Computed values

With HSE06 (partly with r2SCAN force constants) + T-matrix and Boltzmann transport, we obtain for gold at the carbon position in zinc-blende CSi (charge +3, no free-carrier scattering, 1e20 defects/cm³, 300 K, relaxation-time approximation) (remark: the same calculation in r2SCAN missed its lab check on dopants that give free carriers; the defect's scattering is probably a little low; from a small supercell, whose images affect the defect strongly) a phonon frequency at 50% thermal conductivity accumulation of 5.5 THz and a phonon MFP at 50% thermal conductivity accumulation of 170 nm.